Calculations on TlCaCl3 (Cmcm) with G0W0@r²SCAN (with r²SCAN's spin-orbit coupling added) yield a calculated Eg^dir (G0W0+SOC) of 6.47 eV and a calculated ΔEg (direct minus fundamental, SOC-corrected G0W0) of 0.27 eV.

Calculations on NaBaAs (P4/nmm) with r2SCAN yield an ion-clamped dielectric constant (r²SCAN) of 8.11.

With r2SCAN, we obtain for TbCuSi (P6_3/mmc) a volume per atom of 19 Å³ per atom.

Calculations on BaFeBr4 (P-421c) with r2SCAN (remark: the magnetic order is undecided) yield a net magnetic moment μ of 0.0 μB/atom.

Calculations on NaAlS2 (Pna2_1) with HSE06 yield a calculated minimum vertical gap between the valence and conduction bands of 4.88 eV.

With r²SCAN+rVV10, we obtain for Eu2CuGaSn2 (P3m1) a ρ of 7.62 g/cm³, a cohesive energy of 3.75 eV per atom and a density of states at the Fermi energy of 0.28 per eV per atom.

With PBEsol, we obtain for Zr6RuSn2 (P-62m) a PBEsol orientation-averaged coefficient of linear thermal expansion α at 300 K in the full quasiharmonic approximation of 9.3 ×10⁻⁶ K⁻¹ and a PBEsol percentage of the other modes' thermal expansion cancelled at 300 K by phonons that stiffen on expansion of 0.0 %.

Calculations on MoCr2Si6 (C222) with r2SCAN yield a ρ of 5.56 g/cm³, a decomposition energy (negative if stable) of 48 meV per atom and a cohesive energy of 4.80 eV per atom.